DFT results

CaMgTi2O6 (R3) by DFT-r2SCAN -> C11 318 GPa, C12 142 GPa, C13 80.3 GPa, C33 229 GPa, C44 67.8 GPa, C14 11.6 GPa
Mg3Au5 (Cmmm) by DFT-r2SCAN -> C11 128 GPa, C12 111 GPa, C13 87.4 GPa, C22 139 GPa, C23 82.3 GPa, C33 133 GPa
Ti7O13 (P-1) by r²SCAN+U -> C24 15.3 GPa, C25 -0.7 GPa, C26 -0.1 GPa, C34 0.8 GPa, C35 -0.7 GPa, C36 -14.4 GPa
BiCuPdS3 (P212121) by DFT-r2SCAN -> C44 19.2 GPa, C55 35.0 GPa, C66 33.1 GPa
LiSm2OsO6 (P21/c) by DFT-r2SCAN -> C46 5.7 GPa
BaAu12 (I4/mmm) by DFT-r2SCAN -> C11 174 GPa, C12 80.3 GPa, C13 104 GPa, C33 134 GPa, C44 14.5 GPa, C66 7.3 GPa
PdRh2Te6 (C2/m) by r²SCAN+rVV10 -> C46 4.8 GPa
downeyite (SeO2) by r²SCAN+rVV10 -> C11 39.6 GPa, C12 25.2 GPa, C13 6.6 GPa, C33 152 GPa, C44 9.8 GPa, C66 9.3 GPa